Calculated properties

We ran DFT (r2SCAN) on LaAu₃Sb₂ in P1̄, No. 2 and found that its EFG tensor eigenvalue Vzz for La is 3.65 ×10²¹ V/m², its asymmetry parameter η of the La EFG tensor is 0.78, its La quadrupolar coupling constant CQ (absolute value) is 18.2 MHz and its highest La NQR frequency is 3.65 MHz. When ScZrGa in P6₃/mmc, No. 194 is calculated with DFT (r2SCAN), the mean atoms-in-molecules (AIM) charge on Sc is 1.34 e, the mean atoms-in-molecules (AIM) charge on Zr is 0.59 e and the mean atoms-in-molecules (AIM) charge on Ga is -1.92 e. We ran hybrid DFT (HSE06) on RbFeSeS in Immm, No. 71 and found that its calculated lowest direct bandgap is 2.49 eV. When TaF₅ in C2/c, No. 15 is calculated with r2SCAN+rVV10, the DOS effective mass md* of the conduction band is 8.5 m_0, the effective DOS Nc (T = 300 K) is 6.2e+20 cm^-3, the spacing of the two lowest CBs is 0.02 eV, the effective mass (holes) is 21 m_0, the mdh* is 25 m_0 and the effective density of states in the valence band at room temperature is 3.2e+21 cm^-3. When AuPb₃ in I4̄2m, No. 121 is calculated with DFT (r2SCAN), the imaginary part of the interband dielectric function at 3 eV is 13 and the imaginary part of the interband dielectric function at 5 eV is 4.0. We ran DFT (r2SCAN) on RbBi₃O₄Cl₂ in Amm2, No. 38 and found that its splitting of the top two valence bands is 0.02 eV. We ran r2SCAN+U on CrOF in P2₁/m, No. 11 and found that its avg. Bader vol. (Cr) is 8.0 Å³, its avg. Bader vol. (O) is 12.4 Å³ and its avg. Bader vol. (F) is 14.7 Å³. We ran r2SCAN shifted to the HSE06 gap on Cs₃RbTc₂O₈ in C2/m, No. 12 and found that its refractive index extrapolated to infinite wavelength is 1.83, its optical permittivity ε_opt is 3.34, its 589 nm refractive index is 1.62, its Δn (long-wavelength limit) is 0.026, its optical birefringence at 589 nm is 0.293 and its direct absorption edge (α = 1 μm⁻¹) is 1.63 eV. When NaLuP₂Se₆ in P3̄1c, No. 163 is calculated with r2SCAN+rVV10, the E_hull is 0.0 meV/atom, the E_coh per atom is 3.76 eV per atom and the crystal density is 4.71 g/cm^3. We ran DFT (r2SCAN) on Ti₉In₃C₂ in P3̄m1, No. 164 and found that its electronic density of states at the Fermi level N(EF) is 0.69 per eV per atom. We ran r2SCAN+rVV10 on SrMgI₄ in P2/m, No. 10 and found that its E_hull is 40 meV/atom, its E_coh per atom is 3.14 eV per atom, its crystal density is 4.32 g/cm^3 and its heat of formation with spin-orbit effects included is -1.526 eV per atom. When Tl2SrUS4 in P2/m is calculated with r2SCAN+rVV10, the dNN(U–S) is 2.66 Å, the dNN(Sr–S) is 2.94 Å and the dNN(Tl–S) is 3.15 Å. When SrCuGaAl in R3m, No. 160 is calculated with DFT (r2SCAN), the dNN(Cu–Al) is 2.46 Å, the dNN(Cu–Ga) is 2.64 Å and the dNN(Sr–Cu) is 3.17 Å. When Cd3GeO5 in P4/nmm is calculated with DFT (r2SCAN), the effective mass of conduction electrons within the a–b plane is 0.22 m_0 and the c-axis electron effective mass is 0.21 m_0. We ran DFT (r2SCAN) on NaPb₂ScO₆ in R3, No. 146 and found that its 6s orbital population per Pb atom (occupied states) is 1.0, its centre of gravity of the occupied Pb 6s states with respect to the top of the valence band is -6.48 eV, its 6p orbital population per Pb atom (occupied states) is 0.9, its centre of gravity of the occupied Pb 6p states with respect to the top of the valence band is -2.85 eV, its 3d orbital population per Sc atom (occupied states) is 1.1 and its centre of gravity of the occupied Sc 3d states with respect to the top of the valence band is -1.94 eV. When BaN4 in P-1 is calculated with DFT (r2SCAN), the 5p orbital population per Ba atom (occupied states) is 6.0, the barycentre of the filled part of the Ba 5p band referenced to the Fermi energy is -14.15 eV, the 2p orbital population per N atom (occupied states) is 3.3 and the barycentre of the filled part of the N 2p band referenced to the Fermi energy is -7.41 eV.